Computed values

Compound, Case, Functional, Remark, Energy change per molecule on reaction of the gas with the uncoated surface (negative if energy is released) [eV]
bare (111)-oriented copper surface, "ordered monolayer of the thiol C6H6S (R-SH → RS* + ½ H2, R = phenyl), surface density 4.55 molecules per nm², 2 in each cell", BEEF-vdW on rev-vdW-DF2 geometries, not checked against measurements; without the metal adatoms that real thiolates bind, -0.84